When a Ga atom (bonded to 4 O; 3.66 Å from the defect) at interstitial H (charge -1; as H on metal; nearest metals Ga at 1.6 Å, Ga at 2.0 Å, Ga at 3.1 Å, Ga at 3.6 Å and Ga at 3.6 Å) in amorphous form of Ga2O3 is calculated with LAK on r2SCAN geometries (remark: such values missed their lab check; a learned potential made the glass; usually not the lowest form at this charge), the ⁷¹Ga quadrupolar coupling constant C_Q is 16.3 MHz.
We ran HSE06 on r2SCAN geometries on a Ga atom (with a share of the trapped electrons; neighbours O at 1.86, 1.90 and 1.98 Å; nearest metal Zn at 2.44 Å; 3.14 Å from the defect) at an O vacancy holding one H (charge -1; as H on metal; the missing O was bonded to 2 Ga and 1 Zn; nearest metals Zn at 1.7 Å, Ga at 1.9 Å, Zn at 2.5 Å, Zn at 3.0 Å and Ga at 3.1 Å) in amorphous Ga-Zn mixed oxide with a molar Ga-to-Zn ratio of 1:1 (remark: such values missed their lab check; a learned potential made the glass; metals trap two of the electrons; includes a lasting rearrangement of the glass) and found that its ⁷¹Ga quadrupolar coupling constant C_Q is -28.4 MHz and its electric field gradient asymmetry parameter is 0.66.
We ran LAK on r2SCAN geometries on a Ga atom (bonded to 5 O at 1.81 to 2.07 Å) in amorphous multicomponent oxide with In, Ga and Zn cations in a mole ratio of 1:4:1 (defect-free, quenched sample 7) (remark: such values missed their lab check; a learned potential made the glass) and found that its ⁷¹Ga quadrupolar coupling constant C_Q is -23.9 MHz.
We ran HSE06 on r2SCAN geometries on a Ga atom (bonded to 4 O; 2.67 Å from the defect) at interstitial H (charge -1; as H on metal; nearest metals Zn at 1.6 Å, In at 2.2 Å, Zn at 2.6 Å, Ga at 2.7 Å and Ga at 3.1 Å) in amorphous multicomponent oxide with In, Ga and Zn cations in a mole ratio of 1:3:6 (remark: such values missed their lab check; a learned potential made the glass; usually not the lowest form at this charge; includes a lasting rearrangement of the glass) and found that its ⁷¹Ga quadrupolar coupling constant C_Q is -14.0 MHz.
We ran DFT (r2SCAN) on a Ga atom (bonded to 4 O; 3.79 Å from the defect) at interstitial H (charge +1; as a hydroxyl; nearest metals Ga at 2.3 Å, Ga at 2.6 Å, Ga at 2.7 Å, Ga at 3.1 Å and Ga at 3.3 Å) in amorphous Ga-Zn mixed oxide with a molar Ga-to-Zn ratio of 2:1 (remark: such values missed their lab check; a learned potential made the glass; includes a lasting rearrangement of the glass) and found that its ⁷¹Ga quadrupolar coupling constant C_Q is -15.6 MHz and its electric field gradient asymmetry parameter is 0.57.
When a Ga atom (bonded to 4 O; 1.64 Å from the defect) at an O vacancy (charge 0; the missing O was bonded to 3 Ga; nearest metals Ga at 1.6 Å, Ga at 1.6 Å, Ga at 2.9 Å, Zn at 3.7 Å and Ga at 3.7 Å) in amorphous Ga-Zn mixed oxide with a molar Ga-to-Zn ratio of 5:1 is calculated with DFT (r2SCAN) (remark: such values missed their lab check; a learned potential made the glass), the ⁷¹Ga quadrupolar coupling constant C_Q is 22.0 MHz and the electric field gradient asymmetry parameter is 0.28.
We ran HSE06 on r2SCAN geometries on a Ga atom (bonded to 5 O; 2.67 Å from the defect) at interstitial H (charge -1; as a hydroxyl; nearest metals Ga at 2.4 Å, In at 2.6 Å, Ga at 2.7 Å, Ga at 2.8 Å and Ga at 3.1 Å) in amorphous In-Ga mixed oxide with a molar In-to-Ga ratio of 1:2 (remark: such values missed their lab check; a learned potential made the glass; metals trap two of the electrons, and in HSE06 such forms are almost never as stable as charge +1; includes a lasting rearrangement of the glass) and found that its ⁷¹Ga quadrupolar coupling constant C_Q is 20.6 MHz.
When a Ga atom (bonded to 4 O; 3.32 Å from the defect) at an O vacancy (charge +2; the missing O was bonded to 2 In and 2 Zn; nearest metals Zn at 1.8 Å, In at 2.3 Å, In at 2.3 Å, Zn at 2.8 Å and Ga at 3.3 Å) in amorphous multicomponent oxide with In, Ga and Zn cations in a mole ratio of 1:1:2 is calculated with LAK on r2SCAN geometries (remark: such values missed their lab check; a learned potential made the glass), the ⁷¹Ga quadrupolar coupling constant C_Q is -15.9 MHz.
We ran DFT (r2SCAN) on a Ga atom (bonded to 4 O; to 5 O without the defect; 3.80 Å from the defect) at interstitial H (charge -1; as a hydroxyl; nearest metals Ga at 2.6 Å, Ga at 2.7 Å, Ga at 2.8 Å, Ga at 2.9 Å and Ga at 3.0 Å) in amorphous In-Ga mixed oxide with a molar In-to-Ga ratio of 1:5 (remark: such values missed their lab check; a learned potential made the glass; metals trap two of the electrons, and in HSE06 such forms are almost never as stable as charge +1; includes a lasting rearrangement of the glass) and found that its ⁷¹Ga quadrupolar coupling constant C_Q is 32.4 MHz and its electric field gradient asymmetry parameter is 0.56.
When a Ga atom (bonded to 5 O at 1.83 to 2.22 Å) in amorphous multicomponent oxide with In, Ga and Zn cations in a mole ratio of 2:3:1 (defect-free, quenched sample 3) is calculated with r2SCAN with semicore states (remark: such values missed their lab check; a learned potential made the glass), the ⁷¹Ga quadrupolar coupling constant C_Q is -19.9 MHz.
When a Ga atom (bonded to 4 O at 1.80 to 1.86 Å) in amorphous multicomponent oxide with In, Ga and Zn cations in a mole ratio of 2:1:2 (defect-free, quenched sample 6) is calculated with r2SCAN with semicore states (remark: such values missed their lab check; a learned potential made the glass), the ⁷¹Ga quadrupolar coupling constant C_Q is -17.2 MHz.
When a Ga atom (bonded to 4 O at 1.87 to 1.92 Å) in amorphous multicomponent oxide with In, Ga and Zn cations in a mole ratio of 1:3:2 (defect-free, quenched sample 8) is calculated with LAK on r2SCAN geometries (remark: such values missed their lab check; a learned potential made the glass), the ⁷¹Ga quadrupolar coupling constant C_Q is 40.4 MHz.
When a Ga atom (bonded to 4 O; 3.22 Å from the defect) at an O vacancy holding one H (charge -1; as H on metal; the missing O was bonded to 1 In and 2 Ga; nearest metals Ga at 1.6 Å, Ga at 1.6 Å, In at 2.3 Å, In at 3.4 Å and Ga at 3.6 Å) in amorphous In-Ga oxide (In:Ga = 1:1) is calculated with HSE06 on r2SCAN geometries (remark: such values missed their lab check; a learned potential made the glass; metals trap two of the electrons, and in HSE06 such forms are almost never as stable as charge +1), the ⁷¹Ga quadrupolar coupling constant C_Q is 16.5 MHz.
When a Ga atom (bonded to 4 O at 1.81 to 1.92 Å) in amorphous Ga-Zn mixed oxide with a molar Ga-to-Zn ratio of 1:2 (defect-free, quenched sample 7) is calculated with r2SCAN with semicore states (remark: such values missed their lab check; a learned potential made the glass), the ⁷¹Ga quadrupolar coupling constant C_Q is -18.9 MHz.
We ran LAK on r2SCAN geometries on a Ga atom (bonded to 4 O at 1.82 to 1.88 Å) (the higher in coupling of 2 such) in amorphous multicomponent oxide with In, Ga and Zn cations in a mole ratio of 1:2:1 (defect-free, quenched sample 8) (remark: such values missed their lab check; a learned potential made the glass) and found that its ⁷¹Ga quadrupolar coupling constant C_Q is 20.5 MHz.
We ran LAK on r2SCAN geometries on a Ga atom (bonded to 5 O; 3.32 Å from the defect) at an O vacancy holding one H (charge -1; as H on metal; the missing O was bonded to 2 In and 1 Ga; nearest metals Ga at 1.7 Å, In at 1.8 Å, In at 2.2 Å, Ga at 3.1 Å and Ga at 3.4 Å) in amorphous multicomponent oxide with In, Ga and Zn cations in a mole ratio of 3:2:1 (remark: such values missed their lab check; a learned potential made the glass; it may ionize in a larger cell; metals trap two of the electrons, and in HSE06 such forms are almost never as stable as charge +1) and found that its ⁷¹Ga quadrupolar coupling constant C_Q is 16.3 MHz.
We ran HSE06 on r2SCAN geometries on a Ga atom (bonded to 4 O; 3.28 Å from the defect) at an O vacancy with one H 2.2 Å away (charge -1; as H on metal; the missing O was bonded to 1 Ga and 2 Zn; the metals nearest to the vacant site are Zn at 1.6 Å, Ga at 1.7 Å, Zn at 1.7 Å, Zn at 2.7 Å and Zn at 3.3 Å) in amorphous form of InGaZnO4 (remark: such values missed their lab check; a learned potential made the glass; it may ionize in a larger cell; metals trap two of the electrons, and in HSE06 such forms are almost never as stable as charge +1) and found that its ⁷¹Ga quadrupolar coupling constant C_Q is -23.3 MHz.
When a Ga atom (bonded to 4 O; 2.54 Å from the defect) at interstitial H (charge -1; as a hydroxyl; nearest metals Ga at 2.5 Å, Zn at 2.6 Å, Zn at 2.6 Å, Zn at 2.9 Å and Ga at 2.9 Å) in amorphous In-Ga-Zn oxide (In:Ga:Zn = 1:1:4) is calculated with DFT (r2SCAN) (remark: such values missed their lab check; a learned potential made the glass; it may ionize in a larger cell; metals trap two of the electrons, and in HSE06 such forms are almost never as stable as charge +1), the ⁷¹Ga quadrupolar coupling constant C_Q is 15.2 MHz and the electric field gradient asymmetry parameter is 0.51.
When a Ga atom (bonded to 6 O; 3.42 Å from the defect) at an O vacancy (charge 0; the missing O was bonded to 2 In and 2 Ga; nearest metals Ga at 1.6 Å, Ga at 1.7 Å, In at 2.6 Å, In at 2.8 Å and Ga at 3.4 Å) in amorphous In-Ga mixed oxide with a molar In-to-Ga ratio of 2:1 is calculated with LAK on r2SCAN geometries (remark: such values missed their lab check; a learned potential made the glass; includes a lasting rearrangement of the glass), the ⁷¹Ga quadrupolar coupling constant C_Q is 7.1 MHz.